AlB3N3P (#44) by HSE06@PBE => computed band gap 1.9 eV
SnC (#186), at 16 GPa by DFT-PBEsol => computed band gap 1.4 eV